Computed values

CuSe2Br6 (P-1)
functional: r2SCAN+rVV10 shifted to the HSE06 gap
index of refraction at 589 nm along a principal axis tilted 22° from a: 2.07
n(589 nm) at 32° from the b axis: 2.70
589 nm refractive index for polarization 42° off the c-axis: 3.88

norbergite (Mg3SiO4F2)
functional: r2SCAN shifted to the HSE06 gap
index of refraction along a at a wavelength of 589 nm: 1.55
n (E ∥ b, λ = 589 nm): 1.55
refractive index at 589 nm for light polarized along c: 1.57
experimental value: refractive index 1.573 (norbergite, at 589 nm)